Simulation summary

r2SCAN predicts that ordered Hf0.4Ti0.6N (R-3m, No. 166) has a density of 9.12 g/cm3, a decomposition energy (negative if stable) of 39 meV/atom, a cohesive energy (E_coh) of 6.97 eV/atom and an electronic DOS g(E_F) of 0.38 per eV per atom.

r²SCAN+rVV10, against HSE06's band edges gives Cu on Cd's site in Cd2Zn2TeSe3 (C2) an acceptor transition level relative to the valence band maximum of 0.87 eV, a deepest defect level measured from the nearest band edge of 0.87 eV, a defect-related photoluminescence (PL) peak energy of 0.73 eV and a classical energy barrier to non-radiative capture at the defect of 0.77 eV.

r2SCAN predicts that MgHg4Te5 (I-4) has a density of 6.92 g/cm3, a decomposition energy (negative if stable) of 10 meV/atom and a cohesive energy (E_coh) of 1.85 eV/atom.

a hydrogen-like model (on r²SCAN's band mass) predicts that interstitial Be in orthorhombic CaTiO3 (Pnma) (remark: a hydrogen-like estimate) has a donor depth below E_c of 0.00 eV and a deepest defect level measured from the nearest band edge of 0.00 eV.